When a Zn atom (bonded to 4 O; 2.41 Å from the defect) at interstitial H (charge +1; as a hydroxyl; nearest metals Zn at 2.4 Å, In at 2.5 Å, In at 2.6 Å, In at 2.7 Å and Zn at 2.8 Å) in a-InZnO (In:Zn = 2:1) is calculated with r2SCAN (remark: not checked against measurements; a learned potential made the glass; without the cell's charged background, about 0.2 eV higher per unit of positive charge; with the core hole its sign may differ), the initial-state contribution to the Zn 1s binding energy shift from the average over Zn atoms in the defect-free film is -0.09 eV and the Zn 1s binding energy shift in the initial-state approximation, relative to the same atom without the defect is 0.13 eV.

We ran r2SCAN on a Zn atom (bonded to 4 O and 1 H; to 4 O without the defect; 1.83 Å from the defect) at interstitial H (charge -1; as H on metal; nearest metals Zn at 1.6 Å, Zn at 1.8 Å, Ga at 2.5 Å, Zn at 3.1 Å and Zn at 3.3 Å) in amorphous indium gallium zinc oxide with an atomic ratio of In:Ga:Zn = 1:3:6 (remark: not checked against measurements; a learned potential made the glass; usually not the lowest form at this charge; without the cell's charged background, about 0.2 eV higher per unit of positive charge; with the core hole its sign may differ) and found that its initial-state contribution to the Zn 1s binding energy shift from the average over Zn atoms in the defect-free film is -0.09 eV and its Zn 1s binding energy shift in the initial-state approximation, relative to the same atom without the defect is -0.31 eV.

We ran r2SCAN on a Zn atom (neighbours O at 1.90, 1.92 and 2.04 Å; H at 1.76 Å; nearest metal In at 3.03 Å; 1.71 Å from the defect) at an O vacancy holding one H (charge +1; as H on metal; the missing O was bonded to 2 In and 2 Zn; nearest metals Zn at 1.7 Å, Zn at 1.8 Å, In at 2.5 Å, In at 2.7 Å and Zn at 3.6 Å) in amorphous indium gallium zinc oxide with an atomic ratio of In:Ga:Zn = 3:1:1 (remark: not checked against measurements; a learned potential made the glass; without the cell's charged background, about 0.2 eV higher per unit of positive charge; with the core hole its sign may differ) and found that its initial-state contribution to the Zn 1s binding energy shift from the average over Zn atoms in the defect-free film is 0.92 eV and its Zn 1s binding energy shift in the initial-state approximation, relative to the same atom without the defect is 0.80 eV.

We ran r2SCAN on a Zn atom (bonded to 4 O; 2.70 Å from the defect) at interstitial H (charge -1; as a hydroxyl; nearest metals Ga at 2.4 Å, Ga at 2.7 Å, Ga at 2.7 Å, Zn at 2.7 Å and Zn at 2.7 Å) in amorphous indium gallium zinc oxide with an atomic ratio of In:Ga:Zn = 1:3:2 (remark: not checked against measurements; a learned potential made the glass; metals trap two of the electrons, and in HSE06 such forms are almost never as stable as charge +1; includes a lasting rearrangement of the glass; without the cell's charged background, about 0.2 eV higher per unit of positive charge; with the core hole its sign may differ) and found that its initial-state contribution to the Zn 1s binding energy shift from the average over Zn atoms in the defect-free film is -0.33 eV and its Zn 1s binding energy shift in the initial-state approximation, relative to the same atom without the defect is 0.08 eV.